ωB97M-V//ωB97X-D3(BJ) run on reaction SCl2(g) + e⁻ → SCl⁻(g) + Cl(g) (remark: not checked against measurements) finished: thermochemical threshold at 0 K = 0.15 eV